Crystal	Space group	Case	Theory	Density of states within about 0.2 eV of the Fermi level [states/eV per atom]
BeCo2Si(110) surface	Fm-3m	3.8 Å film	DFT (PBEsol)	0.893